| Formula | Space group | Case | Functional | Result |
|---|---|---|---|---|
| Ba2BiInSe5 | Cmc21 | on the r2SCAN+rVV10 structure | HISS | calculated direct gap E_g^dir 2.41 eV |
| C14 TiCr2 | P63/mmc, #194 | - | DFT-LDA | heat of formation -0.1 eV atom⁻¹ |